First-principles data

the sodium tantalum vanadium selenide Na2TaVSe4 in P-6m2, No. 187 was studied in PBEsol+SOC (remark: doubtful: the gap is so narrow that the bands may be crossed or inverted), where its calculated direct band gap equals 0.020 eV.